Calculated properties

## NO on bare TiN(111) (Ti termination), adsorbed as the whole molecule, 1.08 per square nanometre
rev-vdW-DF2 results
closest bonding distance of adsorbate N to surface Ti: 1.93 Å